Calculated properties

Formula, Case, Theory, Remark, Result
Ge(100)(2×1) with two H atoms per dimer (one on each Ge), "etch step (*Ge)2(*GeH)Ge• + ClF3(g) → (*Ge)2(*GeH)GeF + ClF2(g) (the dangling bond taking F from ClF3), 1.28 nm² surface cell", HSE06-D3(BJ)//r²SCAN+rVV10, "a structure isn't fully relaxed; its k-points omit Γ, so the gap may be too wide", "calculated band gap E_g of the thin slab after reaction (surface states included, any gas-phase product removed) 1.75 eV; highest occupied orbital energy ε_HOMO of the slab relative to E_vac (post-step, any volatile product removed) -5.42 eV; slab LUMO energy vs. vacuum after reaction, with any gas-phase product removed -3.66 eV"
"clean Si(001)-2×1, strained by +1.5% in its plane", "neutral As atom on Si's site, 2.44 nm² supercell", r²SCAN+rVV10, "a carrier lies partly on the slab's underside; its k-points omit Γ, so the gap may be too wide; the reference's carrier lies at the surface, so it depends on that one's depth", calculated gap of the thin slab with its surface states (with As in the third atomic layer (between the dimer rows)) 0.12 eV; calculated gap of the thin slab with its surface states (with As in the third atomic layer (under a dimer row)) 0.21 eV
a-Al₂O₃ with 7.2 F atoms/nm², "etch step *AlF + *O + HF(g) + H2O(g) → *AlF-F + *O-H + H2O(g) (HF splitting its H-F bond over AlF and O, with H2O as the proton's relay), one Al at the site, pre-reaction Al–F 1.78 Å, Al–O 1.80/1.88/1.88/1.88 Å, 1.11 nm² supercell", HSE06-D3(BJ)//r²SCAN+rVV10, "one patch of a glass that a learned potential made; one site of one small amorphous model; the surface is metastable, as it has a lower form", "calculated gap between the highest occupied and lowest unoccupied levels of the thin slab before reaction, including surface states 5.53 eV; energy of the highest occupied state of the initial slab, referenced to vacuum -9.28 eV; pre-reaction lowest unoccupied energy level of the slab with respect to vacuum -3.74 eV"
β-Si₃N₄(0001) surface with 6.0 NH₂/nm² and 6.0 NH/nm², "reaction N-H* + AlMe2Cl → N-AlMe2* + HCl (first ligand exchange), 1.50 nm² supercell", r²SCAN+rVV10, -, "calculated gap between the highest occupied and lowest unoccupied levels of the unreacted thin slab (surface states included) 3.70 eV; calculated band gap of the thin slab after the reaction step (surface states included, any gas-phase product removed) 3.86 eV"
α-quartz SiO₂(101̄0) with 7.6 vicinal silanols per nm², "etch step (*O)3Si(OH) + H2O(g) → (*O)2Si(OH)2 + *OH (H2O breaking the Si-O back bond, with a neighbouring group of the surface as the proton's relay), 1.31 nm² surface cell", r²SCAN+rVV10, -, "calculated gap between the highest occupied and lowest unoccupied levels of the thin slab before reaction, including surface states 6.44 eV; calculated band gap of the thin slab with adsorbed products, including surface states 6.24 eV"
clean GaAs(110), "etch step *Ga + *AsH2 + HCl(g) → *Ga-Cl + AsH3(g) (HCl turning AsH2 into AsH3; once the site has reacted with 2 HCl), 1.35 nm² surface cell", r²SCAN+rVV10, "its k-points omit Γ, so the gap may be too wide", "calculated gap between the highest occupied and lowest unoccupied levels of the thin slab before reaction, including surface states 1.70 eV; calculated thin-slab energy gap at the reaction saddle point, taking surface states into account 1.68 eV; calculated band gap E_g of the thin slab after reaction (surface states included, any gas-phase product removed) 1.59 eV"
"Si(100)-p(2×2), bare, with buckled dimers", "reaction SiH3(NiPr2) → SiH3* + NiPr2* (dissociative adsorption), 1.18 nm² supercell", HSE06-D3(BJ)//r²SCAN+rVV10, "its k-points omit Γ, so the gap may be too wide", calculated gap between the highest occupied and lowest unoccupied levels of the unreacted thin slab (surface states included) 0.80 eV; energy of the slab's highest occupied state with respect to vacuum prior to reaction -5.50 eV; lowest unoccupied energy level of the starting slab with respect to vacuum -4.70 eV; calculated E_LUMO − E_HOMO of the thin slab in the TS configuration (surface states counted) 0.76 eV
clean GaP(110), "etch step *GaBr2 + Br2(g) → *GaBr2-Br + Br (on 1 P), where Br is shared with Ga (Br2 splitting its Br-Br bond; once the site has reacted with 2 Br2), 1.25 nm² surface cell", HSE06-D3(BJ)//r²SCAN+rVV10, "its k-points omit Γ, so the gap may be too wide; the molecule first splits at other atoms; the saddle covers only a later part of the step", "calculated thin-slab energy gap at the reaction saddle point, taking surface states into account 2.32 eV"
"Si0.5Ge0.5(100)-(2×1), with one Cl on each dimer atom", "etch step (*Si)2SiCl2 + HCl(g) → (*Si)SiCl3 + *SiH (HCl breaking the Si-Si back bond; once the site has reacted with 1 Cl2), at the Si that starts bonded to Cl at 2.04, Cl at 2.06, Si at 2.33 and Si at 2.33 Å, whose 2.33 Å bond breaks, 1.22 nm² cell", HSE06-D3(BJ)//r²SCAN+rVV10, "includes the strain of a crowded layer; its k-points omit Γ, so the gap may be too wide; one random arrangement of the alloy", "calculated gap between the highest occupied and lowest unoccupied levels of the thin slab before reaction, including surface states 1.84 eV; energy of the highest occupied state of the initial slab, referenced to vacuum -6.57 eV; pre-reaction lowest unoccupied energy level of the slab with respect to vacuum -4.73 eV; calculated thin-slab energy gap at the reaction saddle point, taking surface states into account 1.44 eV; calculated band gap of the thin slab with adsorbed products, including surface states 2.05 eV"
clean In₀.₅Ga₀.₅As(110), "etch step *InF + HF(g) → *InF-F + H (on 1 As) (HF splitting its H-F bond; once the site has reacted with 1 HF), 1.46 nm² surface cell", r²SCAN+rVV10, "its k-points omit Γ, so the gap may be too wide; the alloy is an ordered stand-in; the saddle covers only a later part of the step", "calculated thin-slab energy gap at the reaction saddle point, taking surface states into account 1.63 eV"
bare MgO(100), "etch step NF3(g) → F (on 1 Mg) + NF2 (on 3 Mg and 1 O), with the surface's O-Mg and Mg-O parted (NF3 breaking its N-F bond), 1.41 nm² cell", r²SCAN+rVV10, -, "calculated gap between the highest occupied and lowest unoccupied levels of the thin slab before reaction, including surface states 4.07 eV; calculated thin-slab energy gap at the reaction saddle point, taking surface states into account 1.82 eV; calculated band gap of the thin slab with adsorbed products, including surface states 3.01 eV"
clean (112̄0) GaN, "reaction Zn(C2H5)2(g) → ZnC2H5* + C2H5* (dissociative adsorption; ZnC2H5 goes to the N atom and C2H5 to the Ga atom) at two bonded surface atoms (bare Ga and bare N), 1.14 nm² supercell", HSE06-D3(BJ)//r²SCAN+rVV10, "its k-points omit Γ, so the gap may be too wide", calculated gap between the highest occupied and lowest unoccupied levels of the unreacted thin slab (surface states included) 3.96 eV; energy of the slab's highest occupied state with respect to vacuum prior to reaction -6.65 eV; lowest unoccupied energy level of the starting slab with respect to vacuum -2.69 eV; calculated thin-slab band gap including surface states with the products adsorbed 3.44 eV
"hydroxylated rutile SnO2(110), with 4.7 terminal OH and 4.7 bridging OH per nm²", "etch step *Sn + *OH + HBr(g) → *Sn-Br + H2O(g) (HBr turning OH into H2O), 1.29 nm² surface cell", HSE06-D3(BJ)//r²SCAN+rVV10, sensitive to the slab's thickness, "calculated gap between the highest occupied and lowest unoccupied levels of the thin slab before reaction, including surface states 3.36 eV; energy of the highest occupied state of the initial slab, referenced to vacuum -8.41 eV; pre-reaction lowest unoccupied energy level of the slab with respect to vacuum -5.05 eV; calculated band gap E_g of the thin slab after reaction (surface states included, any gas-phase product removed) 2.77 eV; highest occupied orbital energy ε_HOMO of the slab relative to E_vac (post-step, any volatile product removed) -8.01 eV; slab LUMO energy vs. vacuum after reaction, with any gas-phase product removed -5.24 eV"
pristine bixbyite Y₂O₃(111), "etch step CH3Cl(g) → CH3 (on 1 O) + Cl (on 3 Y) (CH3Cl breaking its C-Cl bond), 1.94 nm² surface cell", HSE06-D3(BJ)//r²SCAN+rVV10, -, "calculated gap between the highest occupied and lowest unoccupied levels of the thin slab before reaction, including surface states 4.36 eV; energy of the highest occupied state of the initial slab, referenced to vacuum -6.38 eV; pre-reaction lowest unoccupied energy level of the slab with respect to vacuum -2.01 eV; calculated thin-slab energy gap at the reaction saddle point, taking surface states into account 2.05 eV; calculated band gap of the thin slab with adsorbed products, including surface states 4.39 eV"
clean AlN(0001) (2×2) Al-adatom surface, "neutral Y atom on Al's site, 1.00 nm² supercell", HSE06-D3(BJ)//r²SCAN+rVV10, "includes a rearrangement of the surface; its k-points omit Γ, so the gap may be too wide", "calculated gap of the thin slab with its surface states (with Y in the top atomic layer (a threefold site)) 1.97 eV; highest occupied level of the slab (with Y in the top atomic layer (a threefold site), relative to vacuum) -4.54 eV; lowest unoccupied level of the slab (with Y in the top atomic layer (a threefold site), relative to vacuum) -2.57 eV; calculated gap of the thin slab with its surface states (with Y in the third atomic layer) 1.72 eV; highest occupied level of the slab (with Y in the third atomic layer, relative to vacuum) -4.52 eV; lowest unoccupied level of the slab (with Y in the third atomic layer, relative to vacuum) -2.79 eV"
"NH₂/OH/NH-terminated a-Si₂N₂O (1.7, 3.4 and 3.4 groups/nm², respectively)", "etch step (*N)(*O)2SiF + HF(g) + NH3(g) → (*O)2SiF2 + *NH + NH3(g) (HF breaking the Si-N back bond, with NH3 as the proton's relay), initial Si coordination: F 1.59, O 1.62, O 1.62, N 1.70 Å, 1.70 Å bond broken, cell area 1.18 nm²", HSE06-D3(BJ)//r²SCAN+rVV10, "one patch of a glass that a learned potential made; one site of one small amorphous model; the surface is metastable, as it has a lower form", "calculated gap between the highest occupied and lowest unoccupied levels of the thin slab before reaction, including surface states 5.27 eV; energy of the highest occupied state of the initial slab, referenced to vacuum -6.69 eV; pre-reaction lowest unoccupied energy level of the slab with respect to vacuum -1.42 eV"
clean InAs(110), "etch step *In + *AsH2 + HBr(g) → *In-Br + AsH3(g) (HBr turning AsH2 into AsH3; once the site has reacted with 2 HBr), 1.57 nm² surface cell", r²SCAN+rVV10, "its k-points omit Γ, so the gap may be too wide", "calculated gap between the highest occupied and lowest unoccupied levels of the thin slab before reaction, including surface states 1.70 eV; calculated band gap E_g of the thin slab after reaction (surface states included, any gas-phase product removed) 1.57 eV"
amorphous InGaZnO₄ surface with 6.9 OH groups per square nanometer, "reaction O-H* + Si2H6 → O-SiH3* + SiH4 (first ligand exchange), 1.16 nm² supercell", HSE06-D3(BJ)//r²SCAN+rVV10, one patch of a glass that a learned potential made, "calculated gap between the highest occupied and lowest unoccupied levels of the unreacted thin slab (surface states included) 3.01 eV; energy of the slab's highest occupied state with respect to vacuum prior to reaction -6.69 eV; lowest unoccupied energy level of the starting slab with respect to vacuum -3.68 eV; calculated E_LUMO − E_HOMO of the thin slab in the TS configuration (surface states counted) 1.59 eV; calculated band gap of the thin slab after the reaction step (surface states included, any gas-phase product removed) 2.95 eV; highest occupied orbital energy E_HOMO of the reacted slab (vacuum level at zero, any gaseous product desorbed) -6.72 eV"
(111)-oriented Si surface capped with H atoms, "reaction Cl(g) + H* → HCl(g) (abstraction by a radical) at a surface Si atom, 1.15 nm² supercell", HSE06-D3(BJ)//r²SCAN+rVV10, "its k-points omit Γ, so the gap may be too wide", calculated gap between the highest occupied and lowest unoccupied levels of the unreacted thin slab (surface states included) 1.68 eV; energy of the slab's highest occupied state with respect to vacuum prior to reaction -5.24 eV; lowest unoccupied energy level of the starting slab with respect to vacuum -3.56 eV
clean (101̄0) AlN, "reaction N2H4(g) → N2H3* + H* (dissociative adsorption; N2H3 goes to the Al atom and H to the N atom) at two top atoms that face each other across a trough (bare Al and bare N), 1.23 nm² supercell", HSE06-D3(BJ)//r²SCAN+rVV10, "its k-points omit Γ, so the gap may be too wide", calculated gap between the highest occupied and lowest unoccupied levels of the unreacted thin slab (surface states included) 4.16 eV; energy of the slab's highest occupied state with respect to vacuum prior to reaction -6.33 eV; lowest unoccupied energy level of the starting slab with respect to vacuum -2.16 eV; calculated E_LUMO − E_HOMO of the thin slab in the TS configuration (surface states counted) 3.70 eV; calculated thin-slab band gap including surface states with the products adsorbed 3.43 eV